## intermetallic La4CoRu [#14]
r2SCAN results
4d-projected electron count per Ru site in the occupied bands: 7.4
occupied Ru 4d band center relative to the Fermi level: -2.04 eV

## ordered Mg3In0.25Ga0.75 [#123]
r2SCAN results
5s-projected electron count per In site in the occupied bands: 1.7
occupied In 5s band center relative to the Fermi level: -5.62 eV
5p-projected electron count per In site in the occupied bands: 3.5
occupied In 5p band center relative to the Fermi level: -2.55 eV
4s-projected electron count per Ga site in the occupied bands: 1.7
occupied Ga 4s band center relative to the Fermi level: -6.07 eV

## C15H13N3O5SZn [#2]
r²SCAN+rVV10 results
2p-projected electron count per N site in the occupied bands: 3.7
DOS-weighted average of E − E_VBM over occupied N 2p states: -4.34 eV
1s-projected electron count per H site in the occupied bands: 0.6
DOS-weighted average of E − E_VBM over occupied H 1s states: -5.83 eV
3d-projected electron count per Zn site in the occupied bands: 9.9
DOS-weighted average of E − E_VBM over occupied Zn 3d states: -4.35 eV

## La6RuPt2 [P21/c]
r2SCAN results
5d-projected electron count per La site in the occupied bands: 2.1
occupied La 5d band center relative to the Fermi level: -1.77 eV
4f-projected electron count per La site in the occupied bands: 0.2
occupied La 4f band center relative to the Fermi level: -2.01 eV
4d-projected electron count per Ru site in the occupied bands: 7.4
occupied Ru 4d band center relative to the Fermi level: -2.28 eV